First-principles data

With optB86b-vdW, we obtain for TiMoN (C2) (remark: doubtful: it includes the strain energy of another functional's geometry) an energy per atom referenced to the Imma atomic arrangement of -4.883 meV atom⁻¹.

With r2SCAN, we obtain for MgSnO₂ (P4₂mc) an energy per atom referenced to the Imma atomic arrangement of 17.89 meV atom⁻¹.